{"compound": "wurtzite AlN", "space_group": "P6₃mc", "system": "O–vacancy defect pair (ON–VN), charge +1, spin 1/2, about Cs symmetry, nucleus: Al with 3 N at 1.87 to 1.90 Å, 3.1 Å from the atom with the most spin, mean of 2 alike", "method": "PBEsol on HSE06 geometries", "aluminum-27 nuclear quadrupole coupling eQV_zz/h [MHz]": 9.34, "∫(ρ↑ − ρ↓) dV over the atom's Voronoi cell [electrons]": 0.133}
{"compound": "Σ83(119) STGB with tilt axis [11̄0] in fcc Ag", "method": "r2SCAN meta-GGA", "remark": "not checked against measurements", "ideal brittle fracture energy of the perfect lattice on the GB planes [J/m²]": 2.10}
{"compound": "Ru_3/m-HfO₂(1̄11) (clean surface)", "system": "most stable structure located, not reacted with the substrate", "method": "r²SCAN+rVV10", "remark": "this method missed its lab check; rests on an intact structure that is metastable against reacting with the surface", "Eb/n relative to isolated adatoms (positive = attractive) [eV]": 1.23, "detachment energy of one atom to an isolated adatom [eV]": 1.88}
{"compound": "Mo(NMe2)4 adsorbed on bare Mo(110)", "system": "non-dissociative adsorption, θ = 0.89 nm⁻²", "method": "r²SCAN+rVV10", "remark": "this method missed its lab check; partly dissociated, with a bond stretched by over 18%", "electronic adsorption energy ΔE_ads, exothermic negative [eV]": -4.31}
{"compound": "removal of the CH₃NC(CH₃)NCH₂ ligand from adsorbed Ru(CH₃NC(CH₃)NCH₂) on Ru(101̄1) to form Ru* + CH₃NC(CH₃)NCH₂*", "method": "optB88-vdW//rev-vdW-DF2", "remark": "the same calculation in rev-vdW-DF2 missed its lab check; an earlier saddle may be higher", "activation energy from the adsorbed reactant [eV]": 0.47}
{"compound": "OH-covered Cu₂O(100) (5.6 bridging OH per nm²), a model for native Cu oxide", "system": "reaction Mo(MeCp)(CO)2(NO) → Mo(MeCp)(CO)(NO)* + CO (Mo(MeCp)(CO)2(NO) = dicarbonyl(methylcyclopentadienyl)(nitrosyl)molybdenum), 1.43 nm² supercell, gas pressure 10 Pa", "method": "transition-state theory on HSE06-D3(BJ)//r²SCAN+rVV10", "remark": "r2SCAN+rVV10 missed its lab check on sticking probabilities; with estimated vibrations", "log10(net TOF / s⁻¹) at 150 °C, without competing reactions": -10.8, "log10(net TOF / s⁻¹) at 250 °C, without competing reactions": -9.1, "log10(net TOF / s⁻¹) at 350 °C, without competing reactions": -7.9, "log10(net TOF / s⁻¹) at 450 °C, without competing reactions": -7.0}
{"compound": "ordered In₀.₇₅Al₀.₂₅As", "space_group": "P4̄3m", "system": "Ge-on-As substitution (GeAs), ordered alloy", "method": "HSE06 hybrid DFT", "remark": "not checked against measurements", "highest stable defect charge state [e]": 0.00, "lowest stable defect charge state [e]": -1}
{"compound": "bare Si(001) slab with the (2×1) reconstruction", "system": "band of the Si-H stretch of SiH bonded to C and two Si (one mode per cell) at the reacting site after the step SiH2Cl2(g) → SiHCl2* + H* (at the two atoms of one dimer (bare Si and bare C)), computational cell 2.4 nm² in area", "method": "r²SCAN+rVV10", "remark": "the product may have lower forms", "harmonic vibrational frequency [1/cm]": 2168, "anharmonic frequency (Morse estimate) [1/cm]": 2088, "ω_harm (D in place of H) [1/cm]": 1560}
{"compound": "a-SiO₂ (4.1 OH/nm²)", "system": "reaction O-H* + Hf(OiPr)4 → O-Hf(OiPr)3* + iPrOH (Hf(OiPr)4 = tetraisopropoxohafnium) at a full inhibitor layer of bis(dimethylamino)dimethylsilane (bound by SiMe2(NMe2)2 + H* → SiC4H12N* + C2H7N; 2.1 per nm²), less one molecule per cell,, 1.45 nm² supercell, gas pressure 10 Pa", "method": "transition-state theory on rev-vdW-DF2//r²SCAN+rVV10", "remark": "not checked against measurements; an unconfirmed saddle; one patch of a glass that a learned potential made; the reference layer relaxed to a lower form; the slab has a lower form; with estimated vibrations", "base-10 logarithm of the reverse rate coefficient in s⁻¹ at 250 °C": 6.3, "log10 of the reaction probability at 250 °C": -1.4}
{"compound": "bare Mo(110) surface relative to amorphous SiO₂ with 4.1 OH nm⁻²", "system": "initial uptake of (1-ethyl-1,4-cyclohexadiene)(ethylbenzene)ruthenium with no inhibitor, precursor pressure at the surface 10 Pa", "method": "transition-state theory on r²SCAN+rVV10 (no better than guessing on published processes)", "remark": "this method missed its lab check on sticking probabilities; first steps on ideal surfaces, not a film's selectivity; one patch of a glass that a learned potential made; the limits are for a further step that takes 1 s or no time; the reference surface relaxed to a lower form; the slab has a lower form; this approach missed its lab check on selectivity; uptake on Mo(110) may be too high; uptake on SiO2 is rough", "lower bound on the orders of magnitude by which uptake is faster on Mo(110) than on SiO₂ at 150 °C": 0.0, "lower bound on the orders of magnitude by which uptake is faster on Mo(110) than on SiO₂ at 250 °C": 0.2, "lower bound on the orders of magnitude by which uptake is faster on Mo(110) than on SiO₂ at 350 °C": 0.9, "upper bound on log10 of the uptake-rate ratio, Mo(110) to SiO₂, at 150 °C": 4.4, "upper bound on log10 of the uptake-rate ratio, Mo(110) to SiO₂, at 250 °C": 7.4, "upper bound on log10 of the uptake-rate ratio, Mo(110) to SiO₂, at 350 °C": 8.5}
{"compound": "clean TiN(100) surface", "system": "inhibitor layer of acetylacetone (enol) (bound by Hacac → C5H7O2* + ½ H2), 1.78 nm² slab cell, inhibitor loading 0.6 molecules/nm²", "method": "r²SCAN+rVV10", "remark": "its electronic state is in doubt", "projected vdW area of the molecules per unit surface area, overlaps counted once": 0.19, "diameter of the widest gap between adsorbed molecules [Å]": 10.5, "mean thickness of the molecular layer, from the surface to each molecule's top atom [Å]": 4.6}
{"compound": "reduced-density amorphous InGaZnO₄ (ρ = 5.24 g cm⁻³)", "system": "O atom (bonded to 2 In and 2 Zn; 3.01 Å from the defect) at an O vacancy holding one H (charge -1; as H on metal; the missing O was bonded to 2 In and 1 Ga; nearest metals In at 1.6 Å, In at 2.0 Å, In at 2.9 Å, In at 3.5 Å and Ga at 3.5 Å)", "method": "HSE06 on r²SCAN geometries", "remark": "such values missed their lab check; a learned potential made the glass; metals trap two of the electrons, and in HSE06 such forms are almost never as stable as charge +1", "¹⁷O quadrupole coupling constant (C_Q) [MHz]": 3.89}
{"compound": "amorphous Al₂O₃ bearing 7.2 fluorine atoms per square nanometer", "system": "C atom (bonded to 2 H, C and Al; one of 2 alike) of intact adsorbed AlEt3, at a coverage of 0.90/nm²", "method": "r²SCAN ΔSCF on r²SCAN+rVV10 geometries", "remark": "not checked against measurements; one small patch, and a learned potential made the glass; the surface is metastable, as it has a lower form; partly dissociated, with a bond stretched by over 18%; a bond of the surface opens", "C 1s core-level shift vs. C bonded to 2 H, C and Al in gas-phase Al(C2H5)3 [eV]": 0.25, "initial-state part of the C 1s shift (relative to C bonded to 2 H, C and Al in gaseous AlEt3) [eV]": 1.00, "final-state (screening) part of the C 1s shift (relative to C bonded to 2 H, C and Al in gaseous AlEt3) [eV]": -0.75}
{"compound": "Ag–I pair (neutral atoms, isolated)", "system": "lowest-lying state found, classical elastic scattering, repulsive part of the interaction, vs. relative kinetic energy", "method": "scalar-relativistic r²SCAN", "remark": "not checked against measurements", "σm at 100 eV [Å²]": 5.38, "σm at 300 eV [Å²]": 3.57, "σm at 1000 eV [Å²]": 2.03, "σm at 3000 eV [Å²]": 1.10}
{"compound": "intermediate in the aqueous cleavage of the Si-O bond of SiF2-O in the ring SiF2O(SiH2O)3 (a cluster model of SiO2) by OH⁻", "system": "3 further explicit waters, etchant at 1 mol/L, associative path; at this point: adduct", "method": "ωB97M-V/SMD//B3LYP-D4", "Wiberg bond order between the central Si and the leaving O": 0.66, "intrinsic atomic orbital (IAO) charge on the Si center [e]": 1.94, "IAO atomic charge on the departing O atom [e]": -1.02}
{"compound": "reaction of adsorbed Ta(NH)I₅ with adsorbed H to form adsorbed Ta(NH)I₄ and HI on the N-terminated (101̄1) surface of ε-TaN", "method": "harmonic transition-state theory on optB88-vdW//rev-vdW-DF2", "remark": "the same calculation in rev-vdW-DF2 missed its lab check on barriers; a pose with a barely broken bond is lower; the barrier may be far too high, as the path may not begin at the reactant's lowest pose; probably too high; only an estimate, as no saddle converged", "log₁₀(k1/s⁻¹), forward step, per site with θ = 1 for each adsorbed reactant, T = 200 °C": -8.0, "log₁₀(k1/s⁻¹), forward step, per site with θ = 1 for each adsorbed reactant, T = 300 °C": -3.9, "log₁₀(k1/s⁻¹), forward step, per site with θ = 1 for each adsorbed reactant, T = 400 °C": -1.1}
{"compound": "abstraction MoO₂F₂(g) + CH₃(g) → MoO₂F(g) + CH₃F(g)", "method": "transition-state theory with Eckart tunneling on ωB97M-V//ωB97X-D3(BJ)", "remark": "not checked against measurements", "log₁₀ of the rate coefficient in cm³ molecule⁻¹ s⁻¹ at 100 °C in the high-pressure limit": -27.7, "log₁₀ of the rate coefficient in cm³ molecule⁻¹ s⁻¹ at 200 °C in the high-pressure limit": -24.6, "log₁₀ of the rate coefficient in cm³ molecule⁻¹ s⁻¹ at 300 °C in the high-pressure limit": -22.5, "log₁₀ of the rate coefficient in cm³ molecule⁻¹ s⁻¹ at 400 °C in the high-pressure limit": -21.0}
{"compound": "SiH(CH₃)₃(a) → SiH(CH₃)₂(a) + CH₃(a) on the tungsten (110) surface", "method": "harmonic transition-state theory on rev-vdW-DF2", "remark": "this method missed its lab check on barriers; the path may rise further; it probably has a faster way to split; only an estimate, as no saddle converged; a reactant or product has no intact minimum", "log10 of the reverse rate constant in s⁻¹ at 300 °C, per site at unit coverages": 1.4}
{"compound": "ZnTe", "space_group": "F-43m", "system": "Ge on Te's site", "method": "r²SCAN+rVV10", "remark": "the spin is unsure", "number of unpaired electrons in the +1 charge state": 1, "number of unpaired electrons in the -1 charge state": 1, "number of unpaired electrons in the -2 charge state": 0.0, "local magnetic moment on the Ge atom in charge state +1, within its PAW sphere [Bohr magnetons]": 0.19}
{"compound": "gaseous PdF2", "system": "name: palladium difluoride", "method": "r²SCAN-D4//ωB97X-D3(BJ)", "remark": "the singlet is spin-contaminated, so the true gap may differ much; a ground state's spin is unsure", "electronic energy of the singlet state with respect to the triplet state [eV]": 0.15}
{"compound": "4H-SiC", "space_group": "P63mc", "system": "P on C's site next to interstitial N, 4H polytype, charge 0, C1 symmetry, local vibrational mode: the highest of 2 found about its light atoms, an asymmetric C-N-Si stretch", "method": "r2SCAN meta-GGA", "harmonic frequency [1/cm]": 1301, "harmonic LVM frequency (defect nitrogen as ¹⁵N instead of ¹⁴N) [1/cm]": 1273, "wavenumber ν̃ in the harmonic approximation (C-13 rather than C-12 at a site 1.43 Å away from the defect's N) [1/cm]": 1288}
{"compound": "Al(111) (clean surface)", "system": "Cl atom (bonded to 2 Al of the surface) of the adsorbed product of the step MoCl4* → MoCl3* + Cl* (earlier: MoCl5 dissociates at its bond to Cl), at a coverage of 0.91/nm²", "method": "PBEsol ΔSCF on r²SCAN+rVV10 geometries", "remark": "its lab check passed, but had no case like this; the product may have lower forms", "Cl 2p3/2 binding energy (referenced to the Fermi level, calibrated to one measured line) [eV]": 199.17}
{"compound": "zinc-blende Ge₀.₅Si₀.₅", "system": "Cr-on-Si substitution (CrSi), ordered supercell, q = 0, 2 unpaired spins, defect density 1e20 cm⁻³", "method": "PBEsol (partly with r²SCAN force constants) + T-matrix and Boltzmann transport", "remark": "the same calculation in r2SCAN missed its lab check; leaves out scattering by the defect's spin or reorientation; from a small supercell, whose images affect the defect strongly; the real, disordered material conducts heat much less well", "300 K lattice thermal conductivity with phonon MFPs boundary-limited to 20 nm [W/m-K]": 6.99, "300 K lattice thermal conductivity with phonon MFPs boundary-limited to 100 nm [W/m-K]": 13.7, "300 K lattice thermal conductivity with phonon MFPs boundary-limited to 1000 nm [W/m-K]": 24.6}
{"compound": "gaseous GaCl3(py)⁺", "system": "doublet, cation of: trichloro(pyridine)gallium", "method": "ωB97X-D3(BJ)", "E_ZPE [eV]": 2.623}
{"compound": "CH₃CH₂I* dissociation to CH₃CHI* + H* at the (111) surface of rhodium", "method": "RPBE//rev-vdW-DF2", "remark": "not checked against measurements", "surface reaction energy ΔE, each adsorbate in its own cell [eV]": 1.75}
{"compound": "amorphous oxide with a metal composition of In:Ga:Zn = 2:1:2", "system": "O atom (bonded to 1 In, 1 Ga and 1 Zn; 1.74 Å from the defect) at interstitial H (charge +1; as a hydroxyl; nearest metals Ga at 2.4 Å, In at 2.4 Å, In at 2.7 Å, Zn at 2.8 Å and Zn at 3.0 Å)", "method": "HSE06 on r²SCAN geometries", "remark": "such values missed their lab check; a learned potential made the glass", "¹⁷O quadrupole coupling constant (C_Q) [MHz]": -4.56}
{"compound": "gas-phase dissociative electron attachment e⁻ + SnMe3(O2CH) → SnMe3⁻ + O2CH", "method": "ωB97M-V//ωB97X-D3(BJ)", "remark": "not checked against measurements", "thermochemical threshold Eth(0 K) [eV]": 2.76}
{"compound": "gaseous Ag(O2CH)", "system": "name: (formato)silver", "method": "binary-encounter-Bethe (BEB) theory on Hartree-Fock orbitals with an ωB97M-V threshold", "remark": "not checked against measurements; Hartree-Fock's electronic state may differ from DFT's", "peak total electron-impact ionisation cross-section [Å²]": 10.0, "electron energy at the ionization cross section maximum [eV]": 93}
{"compound": "gaseous Mo(Me-amd)2⁺", "system": "quartet, cation of: bis(N,N'-dimethylacetamidinato)molybdenum", "method": "ωB97X-D3(BJ)", "E_ZPE [eV]": 7.200}
{"compound": "monoclinic Ga₂O₃", "system": "Co-on-Ga substitution (CoGa), neutral defects on octahedrally coordinated Ga sites at 1×10²⁰ cm⁻³", "method": "r²SCAN + T-matrix and Boltzmann transport", "remark": "this method missed its lab check", "avg. phonon-defect scattering rate (ΔM only, f = 1.5 THz) [ns⁻¹]": 0.010, "avg. phonon-defect scattering rate (ΔM only, f = 2 THz) [ns⁻¹]": 0.038, "avg. phonon-defect scattering rate (ΔM only, f = 3 THz) [ns⁻¹]": 0.19, "avg. phonon-defect scattering rate (ΔM only, f = 4 THz) [ns⁻¹]": 1.5, "avg. phonon-defect scattering rate (ΔM only, f = 6 THz) [ns⁻¹]": 2.7}
{"compound": "scission of chemisorbed Ru(OH) into adsorbed Ru and adsorbed OH on Al-terminated RuAl(100)", "method": "harmonic transition-state theory on rev-vdW-DF2", "remark": "this method missed its lab check on barriers", "lg(k_fwd/s⁻¹) at 200 °C": 9.3, "lg(k_fwd/s⁻¹) at 300 °C": 9.7, "lg(k_fwd/s⁻¹) at 400 °C": 10.0, "log10 of the reverse rate constant in s⁻¹ at 300 °C, per site at unit coverages": 7.0}
{"compound": "bulk solid phase of LaF₃", "space_group": "P-3c1", "system": "etch reaction LaF3(s) + 3 C2H6(g) → La(C2H5)3(g) + 3 HF(g)", "method": "RPBE//r²SCAN+rVV10", "remark": "only r2SCAN+rVV10 has a lab check's verdict", "overall reaction energy, normalized per atom removed [eV]": 10.85}